Calculated properties

With LAK on r²SCAN geometries, we obtain for a Zn atom (bonded to 4 O and 1 H; to 5 O without the defect; 1.74 Å from the defect) at an O vacancy holding one H (charge -1; as H on metal; the missing O was bonded to 1 In, 1 Ga and 2 Zn; nearest metals Zn at 1.7 Å, Ga at 2.0 Å, Zn at 2.3 Å, In at 2.5 Å and Zn at 3.2 Å) in low-density amorphous structure of InGaZnO4 at 4.75 grams per cubic centimetre (remark: such values missed their lab check; a learned potential made the glass; it may ionize in a larger cell; metals trap two of the electrons, and in HSE06 such forms are almost never as stable as charge +1) a quadrupole coupling C_Q of ⁶⁷Zn of 13.5 MHz.
With RPBE//rev-vdW-DF2, we obtain for CH3CH2CH2C adsorbed on Sc/Si-terminated ScSi(010) (axes c < a < b) (remark: the same calculation in rev-vdW-DF2 missed its lab check; the program warned about an electronic state) a formation energy (against CH4(g) and H2(g)) of 4.36 eV.